First-principles data

Formula, Symmetry, System, Method, Ionization potential [eV]
LaP3O9 (110) surface, "C2221, #20", "terminated by LaO over 2 O, from the bulk band edges", r2SCAN, 6.9
Zn2MnTe3 (010) surface, "Cc, #9", "terminated by Zn2Te2 over ZnMnTe2, from the bulk band edges", r2SCAN+rVV10, 5.6
Ca2CuO3, Immm, "(110) surface, ending in Ca2CuO2 over O, from the bulk band edges", r2SCAN, 3.5
ilmenite-type CuVO3, R-3, "(10-11) surface, ending in O over Cu, from the bulk band edges", r2SCAN, 5.4